## CaRu2Al3 [P4/mmm]
HSE results
stiffness matrix element C33: 153.0 GPa
stiffness matrix element C44: 79.39 GPa
Poisson's ratio from the Hill-averaged bulk and shear moduli: 0.208
polycrystalline longitudinal elastic wave velocity vl: 6.379 km s⁻¹
isotropic aggregate VS: 3.875 km s⁻¹
θD from the mean sound velocity: 502.3 K

## Ge5Si3 [Cm], (010) plane strained biaxially by -1%
GGA-PBEsol results
E_strain: 2.443 meV per atom
direction-averaged in-plane stress σip (positive for tension): -1.830 GPa

## TaP [I41md], -1.6% uniaxial strain along [110]
r²SCAN results
E_strain: 5.213 meV per atom
σ (uniaxial, tension positive): -6.698 GPa

## InAlPAs [Pmm2], under uniaxial strain of -0.75% in the [001] direction
HSE results
lowest optical-branch frequency at the BZ center (negative for an imaginary mode): 51.84 1/cm

## AgAlTe2 [Pmn21], (100) plane strained biaxially by +0.8%
GGA-PBEsol results
remark: without LO-TO splitting
maximum zone-center phonon frequency (no LO-TO splitting): 347 1/cm

## OF2 [I41/amd]
r²SCAN+D3(BJ) results
lowest optical-branch frequency at the BZ center (negative for an imaginary mode): 11.62 1/cm

## K2Li2HfSe4 [C2/m]
GGA-PBEsol results
GH: 21.14 GPa
E_VRH: 52.48 GPa
Poisson's ratio from the Hill-averaged bulk and shear moduli: 0.241
polycrystalline longitudinal elastic wave velocity vl: 3.672 km s⁻¹
isotropic aggregate VS: 2.144 km s⁻¹

## SnSi2 [C2/m]
r²SCAN results
remark: without LO-TO splitting
maximum zone-center phonon frequency (no LO-TO splitting): 496 1/cm

## AlAsO4 [P3121], -0.75% biaxial strain in the (0001) plane
GGA-PBEsol results
lowest optical-branch frequency at the BZ center (negative for an imaginary mode): 45.82 1/cm

## K2Au2SeS3 [Amm2]
TASK results
harmonic mean of the directional hole effective masses: 1.973 m_e

## In5N3P2 [R-3m]
DFT-LDA results
remark: doubtful: it includes the strain energy of another functional's geometry
formation enthalpy: 0.11 eV per atom

## BiInSe3 [R3m], at 3 gigapascals
r²SCAN+D3(BJ) results
remark: without LO-TO splitting
maximum zone-center phonon frequency (no LO-TO splitting): 203 1/cm

## V2S5 [P21/m]
rVV10 results
formation enthalpy: -0.70 eV per atom

## Sc3Se2S2 [C2/m], (001) plane strained biaxially by +3%
HSE results
calculated E_gap: 0.00 eV

## P3O4Br [P4/mmm]
MACE-MPA-0 (machine-learned potential) results
volume per atom: 13.2 Å³ per atom

## HfZr3Br8 [R3m], cell parameters taken from HfZr3Cl8
HSE06+D3 results
remark: without LO-TO splitting
maximum zone-center phonon frequency (no LO-TO splitting): 296 1/cm

## YCu4In [F-43m]
PET-OMAD-S (machine-learned potential) results
volume per atom: 15.1 Å³ per atom

## Mg3ZnO4 [P-6m2], under uniaxial strain of +3% in the [11-20] direction
r²SCAN results
mean transverse strain ε_trans: -1.204 %

## HgGeS [P3m1], +2.4% biaxial strain in (0001), no Poisson relaxation
optB86b-vdW results
calculated lowest direct band-gap energy E_dir: 1.238 eV

## In4N3P [Pm]
GGA-PBEsol results
volume per atom: 17.7 Å³ per atom

## BeZn3S4 [I-42m]
PET-OMat-S+D3(BJ) (machine-learned potential) results
GH: 39.84 GPa
E_VRH: 102.7 GPa
stiffness matrix element C11: 115.2 GPa
stiffness matrix element C12: 64.22 GPa
stiffness matrix element C13: 63.89 GPa
stiffness matrix element C33: 113.1 GPa

## SrIn2I4 [C2/m], at 1 GPa
r²SCAN results
volume per atom: 40.9 Å³ per atom

## In3GaAl2N6 [P3m1]
r²SCAN results
lowest optical-branch frequency at the BZ center (negative for an imaginary mode): 54.86 1/cm

## hcp Cd, under uniaxial strain of -1.5% in the [11-20] direction
optPBE-vdW results
mean density of states in a window of roughly ±0.2 eV centred on EF: 0.330 states/eV per atom
direction-averaged Drude plasma frequency: 8.624 eV
mean ρ0 × λ over crystal directions: 9.915 10⁻¹⁶ Ω m²